PET-OMat-S (machine-learned potential) gives K2Ag2ThS4 [C2/m] a formation energy per atom of -1.19 eV atom⁻¹.
r²SCAN+rVV10 predicts that TiMnRhSn [F-43m] (on the lattice of TiMnCoSn) has a computed direct gap E_g,dir of 0.416 eV.
r2SCAN meta-GGA predicts that Ga3NAs2 [Imm2] has a volume of 18.3 Å³ per atom.
DFT (PBEsol) gives phi-AgIn2 (-1% biaxial strain in the (001) plane) a lowest ω_opt(Γ) (< 0 if imaginary) of 52.56 cm-1.
r2SCAN meta-GGA gives InPO4 [I-4] a lowest ω_opt(Γ) (< 0 if imaginary) of 100.6 cm-1.
SevenNet-l3i5 (machine-learned potential) predicts that PbTe [P63/mmc] (+1.6% uniaxial strain along [11-20]) has an E_strain of 0.940 meV atom⁻¹ and an applied uniaxial stress (σ > 0 for tension) of 0.529 GPa.
DFT-LDA predicts that chalcopyrite CuTlTe2 has a lowest ω_opt(Γ) (< 0 if imaginary) of 38.34 cm-1.
DFT (PBEsol) predicts that cubic AuAgSn [F-43m] has a D(E) averaged from about 0.2 eV below to about 0.2 eV above E_F of 0.368 states/eV per atom, an average electron speed at the Fermi level of 11.14 10⁵ m/s, an arithmetic mean of the Voigt and Reuss shear moduli of 7.06 GPa, a Hill-averaged Young's modulus of 20.65 GPa, a stiffness matrix element C11 of 96.39 GPa and a stiffness matrix element C12 of 88.06 GPa.
DFT (PBEsol) predicts that Al2Ga2N2AsSb [Pmm2] (remark: doubtful: the cell and its end members may not have kept one structure) has an enthalpy of mixing ΔH_mix from the Pmm2 end members Al4N2AsSb and Ga4N2AsSb of -44.98 meV atom⁻¹.
DFT (PBEsol) gives Pt2Ge2TeS [P21] (at 20 GPa) a lowest ω_opt(Γ) (< 0 if imaginary) of 93.03 cm-1.
SCAN0 predicts that monoclinic K2SrCd2S4 [C2/m] (on the lattice of K2SrZn2S4) has a computed direct gap E_g,dir of 3.756 eV.
HISS gives rhombohedral PbSnTe2 [R3m] (+1.2% uniaxial strain along [1-100]) a computed VBM–CBM gap of 0.76 eV.
DFT (PBEsol) gives monoclinic CaAs2O6 [C2/m] (remark: doubtful) a longitudinal wave velocity of the polycrystalline aggregate of 3.974 km/s, a transverse acoustic velocity v_T in polycrystalline form of 2.500 km/s and a Debye temperature from elastic constants of 333.3 K.
r2SCAN meta-GGA gives orthorhombic ScPtNiZn [F222] a volume of 14.6 Å³ per atom.
HSE06 hybrid DFT predicts that Ni4SnSiO8 [F-43m] (at 8 GPa) has a cell parameter a of 8.203 angstrom, a density of 6.132 g/cm^3, an average nearest-neighbour interatomic distance of 1.844 angstrom, a minimum distance from Ni to its nearest neighbors of 1.985 angstrom, a d_max from Ni to its first coordination shell of 2.110 angstrom and a volume change of -3.723 %.
DFT (PBEsol) gives orthorhombic Hf2Ta2C3N [Pmmm] a Debye temperature from elastic constants of 559.7 K.
DFT (PBEsol) predicts that cubic Pd3In [Pm-3m] (-0.75% biaxial strain in the (111) plane) has a D(E) averaged from about 0.2 eV below to about 0.2 eV above E_F of 0.820 states/eV per atom, an average electron speed at the Fermi level of 3.530 10⁵ m/s, an E_strain of 1.637 meV atom⁻¹ and an average in-plane stress (tensile positive) of -2.288 GPa.
r2SCAN meta-GGA gives rhombohedral CsZn2BO3Cl2 [R32] a static k value of 4.8.
GLLB-SC gives hexagonal MoN2 (molybdenum dinitride) [P-6m2] (at 8 GPa) a computed direct gap E_g,dir of 1.819 eV.
r2SCAN meta-GGA predicts that Zr2TaSi2 [P4/mbm] has a phonon resistivity ρ_ph perpendicular to c at room temperature of 14.41 μΩ-cm, a ρ_ph(300 K) along c of 17.16 μΩ-cm, an electron-phonon coupling strength λ of 0.174 and a mean free path of electrons at room temperature of 13.29 nm.
PET-MAD-S 1.6 (machine-learned potential) gives hexagonal NaCdAs [P-6m2] a formation energy per atom of -0.39 eV atom⁻¹.
rMS-RPBEl predicts that orthorhombic Hf2ZrN [Cmmm] (+2.4% uniaxial strain along [010], other dimensions held) has a D(E) averaged from about 0.2 eV below to about 0.2 eV above E_F of 0.452 states/eV per atom, an average electron speed at the Fermi level of 3.848 10⁵ m/s, an E_strain of 7.336 meV atom⁻¹ and an applied uniaxial stress (σ > 0 for tension) of 5.586 GPa.
DFT (PBEsol) predicts that Ti5Nb3 [P4/mmm] (remark: without LO-TO splitting) has a highest Γ-point phonon frequency of 232 cm-1.
DFT (PBEsol) predicts that CuPd3Ni4 [R-3m] has a Poisson's ratio (Voigt–Reuss–Hill average) of 0.318, a longitudinal wave velocity of the polycrystalline aggregate of 5.530 km/s, a transverse acoustic velocity v_T in polycrystalline form of 2.859 km/s and a Debye temperature from elastic constants of 413.1 K.